At the PBE level, As substituting for S in MnS (space group R-3m) (1 in 14) (remark: doubtful) shows a net spin moment of the cell of 0.001 μB and a largest spin moment on one atom of 4.059 μB. At the MACE-MPA-0 (machine-learned potential) level, CoNi2Pt3 (space group P4/mmm, No. 123) shows a volume of 13.5 Å³ per atom.